{"compound": "BaZnGa2Al", "space_group": "I-4m2", "system": "-2% uniaxial strain along [001]", "method": "HSE03+SOC", "electronic density of states near the Fermi level (within about 0.2 eV) [states/eV per atom]": 0.301, "strain energy Es [meV/atom]": 2.252, "uniaxial stress (+ tensile, − compressive) [GPa]": -1.512}